Ni4VHf3 in P4/mmm; HSEsol; density of states within about 0.2 eV of the Fermi energy: 0.496 states/eV per atom; degree of spin polarisation around EF: 0.24 %; maximum spin magnetic moment on a single atom: 2.048 μ_B
Bi3Be4Cs in P4/mmm; r2SCAN+D4; density of states within about 0.2 eV of the Fermi energy: 0.048 states/eV per atom
Ti3In2 in R-3m; r²SCAN; density of states within about 0.2 eV of the Fermi energy: 0.687 states/eV per atom; degree of spin polarisation around EF: -30.11 %; maximum spin magnetic moment on a single atom: 0.934 μ_B
AuCoTi4 in P4/mmm; PBEsol+SOC; density of states within about 0.2 eV of the Fermi energy: 0.649 states/eV per atom; maximum spin magnetic moment on a single atom: 0.536 μ_B; magnitude of the largest atomic orbital magnetic moment: 0.021 μ_B